Calculated properties

THF⁺/YCl₃⁻ ion-pair formation from gas-phase YCl₃(thf) by electron impact, e⁻ + YCl₃(thf) → YCl₃⁻ + THF⁺ + e⁻, thf: tetrahydrofuran by PBE0-D3(BJ)//ωB97X-D3(BJ) (remark: not checked against measurements) → thermochemical threshold energy at 0 K 9.06 eV
amorphous indium-gallium oxide (1:2 In:Ga), In atom (bonded to 5 O at 2.07 to 2.21 Å), quenched, defect-free, sample ID 8 by r2SCAN meta-GGA (remark: such values missed their lab check, which had only other elements; a learned potential made the glass; the sign means little, as η is near 1) → quadrupole coupling C_Q of ¹¹⁵In -187 MHz, field-gradient asymmetry η 0.95
the second transition state in the aqueous cleavage of the Si-Ge bond of Si(GeH3)(OH)2-GeH3 (a cluster model of SiGe) by HF, 1 further explicit water, etchant at 1 mol/L, associative path; at this point: Si-Ge breaks and H transfer by ωB97M-V/SMD//B3LYP-D4 → Si-Ge Wiberg bond order (bond to the leaving group) 0.18, intrinsic atomic orbital charge on the central Si 1.56 e, intrinsic atomic orbital charge on the leaving Ge -0.38 e
Al substituting for Hf at the (011) twin boundary in monoclinic HfO2, substituting on the most open Hf site, charge -1, one solute atom per 1.13 nm² by r2SCAN meta-GGA (remark: not checked against measurements; no finite-size charge correction; the two grains differ in potential) → segregation energy from a substitutional site in bulk HfO2 (negative if bound) -1.46 eV
dimer-reconstructed Si(100)-(2×1) surface with each dimer atom capped by one H, etch step (*Si)SiCl3 + Cl(g) → *Si• + SiCl4(g) (Cl• breaking the last Si-Si back bond; once the site has reacted with 2 HCl), 1.18 nm² surface cell by HSE06-D3(BJ)//r²SCAN+rVV10 (remark: not checked against measurements; without the halogen atom's spin-orbit coupling) → adsorption energy before reaction (negative if bound) -0.20 eV
the reaction Ni(iPr-dad)2* → Ni(iPr-dad)* + iPr-dad* on Al/Ni-terminated NiAl(110) precovered with 1.8 CH3CH(CH2)CH3 per nm², 1.64 nm² cell, iPr-dad: 1,4-diisopropyl-1,4-diazabutadiene by harmonic transition-state theory on optB88-vdW//rev-vdW-DF2 (remark: the same calculation in rev-vdW-DF2 missed its lab check on clean surfaces' barriers; DFT didn't follow the whole path; may be too fast, as any rise to the separated fragments isn't counted) → log10 of the forward rate constant in s⁻¹ (200 °C) 2.2, log10 of the forward rate constant in s⁻¹ (300 °C) 3.7, log10 of the forward rate constant in s⁻¹ (400 °C) 4.8
first transition state in the aqueous cleavage of the Si-H bond of SiH(SiH3)2-H (a cluster model of silicon) by F⁻, 6 further explicit waters, etchant at 1 mol/L, associative path; at this point: Si-F forms by ωB97M-V/SMD//B3LYP-D4 → Si-H Wiberg bond order (bond to the leaving group) 0.92, intrinsic atomic orbital charge on the central Si 0.42 e, intrinsic atomic orbital charge on the leaving H -0.15 e, Si-F Wiberg bond order (forming bond) 0.20
cubic Sc₂O₃ (space group Ia-3), complex formed by substitutional Mg on the Sc site and substitutional N on the O site, most stable geometry for each charge state by DD-r²SCAN (remark: not checked against measurements) → transition level above valence band (+2/+1) 2.67 eV, pressure coefficient of the transition level's height above the valence band (+2/+1) -24 meV/GPa, pressure coefficient of the transition level's depth below the conduction band (+2/+1) 32 meV/GPa
V₃Si (amorphous), melt-quench structure, spins initialised parallel by LDA on PBEsol geometries (remark: a learned potential made the glass) → mean size of an atom's magnetic moment 0.00 μB, largest size of an atom's magnetic moment 0.00 μB
amorphous indium gallium zinc oxide with an atomic ratio of In:Ga:Zn = 2:1:2, O atom (bonded to 2 In and 1 Zn; to 2 In, 1 Ga and 1 Zn without the defect; 2.93 Å from the defect) at an O vacancy (charge 0; the missing O was bonded to 2 Ga and 1 Zn; nearest metals Ga at 1.3 Å, Zn at 1.9 Å, Ga at 2.7 Å, Zn at 2.8 Å and In at 3.4 Å) by LAK on r²SCAN geometries (remark: such values missed their lab check; a learned potential made the glass; includes a lasting rearrangement of the glass) → quadrupole coupling C_Q of ¹⁷O 4.41 MHz
Cl diffusion along the Σ5 (001) twist grain boundary in bcc Mo by GGA-PBEsol (remark: the same calculation in r2SCAN missed its lab check) → segregation energy from its most stable site in bulk Mo (negative if bound) -1.88 eV
β-Si₃N₄(0001) with 6.0 × 10¹⁴ NH₂/cm² and 6.0 × 10¹⁴ NH/cm², etch step (*N)SiF3 + SF4(g) → *N(SF3) + SiF4(g) (SF4 breaking the last Si-N back bond; once the site has reacted with 2 HF; the site also has a dative bond), 1.50 nm² surface cell by rev-vdW-DF2//r²SCAN+rVV10 (remark: not checked against measurements; the reference surface relaxed to a lower form) → adsorption energy before reaction (negative if bound) -0.59 eV, reaction energy (from the separated reactants to the separated products, at the best site found) -0.80 eV